First-principles data

Cl-covered Ge(001)-2×1, reaction Si (second layer) + Ge (top layer) → Si (top layer) + Ge (second layer) (direct exchange between the top two layers; the two bonded atoms swap places directly, with no adatom or vacancy to help), 2.56 nm² cell
functional: rev-vdW-DF2//r2SCAN+rVV10
remark: not checked against measurements
activation barrier: 2.04 eV
reverse barrier: 2.39 eV

amorphous SiO₂ with 4.1 OH per 100 Å² of surface, reaction [C2H3O2]* + Ru(acac)3 → acac* + [C2H3O2]Ru(acac)2 (Ru(acac)3 = tris(acetylacetonato)ruthenium) at a full inhibitor layer of acetic acid (bound by AcOH + OH* → C2H3O2* + H2O; 3.4 per nm²), less one molecule per cell,, 1.45 nm² of surface per supercell
functional: HSE06-D3(BJ)//r2SCAN+rVV10
remark: not checked against measurements; crowded by its periodic images; one patch of a glass that a learned potential made; the slab has a lower form
activation barrier (from the adsorbed state): 2.37 eV